DFT results

We ran r²SCAN on HSE06 geometries on the H_{i}-Va_{Si} associate in α-quartz silicon(IV) oxide (space group P3221) (charge -2, spin 1/2, about C1 symmetry, nucleus: O with 1 Si at 1.64 Å, with the most spin) and found that its quadrupole coupling eQVzz/h of ¹⁷O is -12.9 MHz and its net spin on the atom (in its Voronoi cell) is 0.853 electrons.
We ran r²SCAN on HSE06 geometries on a Ta_{i} center in monoclinic hafnium(IV) oxide (space group P21/c) (charge 0, spin 1/2, about C1 symmetry, nucleus: O with 4 Hf at 2.13 to 2.31 Å and 1 Ta at 2.19 Å, 2.19 Å from the atom with the most spin) and found that its quadrupole coupling eQVzz/h of ¹⁷O is 1.90 MHz and its net spin on the atom (in its Voronoi cell) is 0.012 electrons.